Calculated properties

## Tl4OTe (P21/m)
r2SCAN+rVV10 results
formation energy: -0.46 eV per atom

## Co1 Fe2 Mn1 (I4/mmm, No. 139)
DFT (r2SCAN) results
mean energy of a set of vacancies: 2.13 eV